First-principles data

1. h-BN (P63/mmc), Al on B's site next to C on B's site, at the measured lattice, charge 0, spin 1/2, about C1 symmetry, nucleus: B with 3 N at 1.41 to 1.49 Å, 2.58 Å from the atom with the most spin: HSE06 quadrupole coupling eQVzz/h of ¹¹B 3.39 MHz, field-gradient asymmetry η 0.20, net spin on the atom (in its Voronoi cell) 0.041 electrons, net s spin on the atom (in its PAW sphere) 0.002 electrons, net p spin on the atom (in its PAW sphere) 0.022 electrons